{"formula": "the reaction RhCp(CO)2* → Rh(CO)2* + (Cp)* on Rh(111) precovered with 5.7 NH per nm²", "case": "1.57 nm² cell", "xc": "optB88-vdW//rev-vdW-DF2", "remark": "the same calculation in rev-vdW-DF2 missed its lab check on clean surfaces' barriers; the barrier may be too high, as the path starts above the reactants' lowest state; DFT didn't follow the whole path", "activation barrier from the adsorbed reactant [eV]": 0.99, "energy of the transition state relative to the gas-phase reactant [eV]": -1.50}
{"formula": "a free-standing (-101) film of 8 cation layers cut from monoclinic (P21/c) Hf0.5Zr0.5O2", "case": "Hf and Zr in alternate planes, at +1.5% biaxial strain, bare", "xc": "PBEsol on r2SCAN+rVV10 geometries", "remark": "not checked against measurements", "surface energy (mean of both faces, relative to the equally strained crystal) [J/m²]": 1.33, "energy relative to the bulk monoclinic (P21/c) phase without strain [meV per cation]": 397.0, "energy of the equally strained crystal that it was cut from relative to the bulk monoclinic (P21/c) phase without strain [meV per cation]": 23.0, "magnitude of the difference between its faces' vacuum levels [eV]": 0.00}
{"formula": "aqueous conversion of [Al(C5H9NO2)(OH)(H2O)4]²⁺ (octahedral, singlet, ligand bound by 1 carboxyl O, protonated at amine N) to [Al(C5H8NO2)(H2O)4]²⁺ (octahedral, singlet, ligand bound by 1 amine N and 1 carboxyl O)", "case": "balanced by liquid water; ligand, in any protonation state: L-prolinate", "xc": "ωB97M-V/SMD//B3LYP-D4 with no outer waters", "remark": "not checked against measurements", "standard Gibbs energy change at 25 °C [kJ/mol]": 5.3}
{"formula": "fluorite CaF2", "case": "W interstitial defect (W_i)", "xc": "DD-RSH-CAM", "distance from the W atom to its nearest neighbour, F (charge +6) [Å]": 1.87, "distance from the W atom to its nearest neighbour, F (charge +4) [Å]": 2.03, "distance from the W atom to its nearest neighbour, F (charge +3) [Å]": 2.10, "distance from the W atom to its nearest neighbour, F (charge +2) [Å]": 2.18, "distance from the W atom to its nearest neighbour, F (charge +1) [Å]": 2.21, "distance from the W atom to its nearest neighbour, F (charge 0) [Å]": 2.22}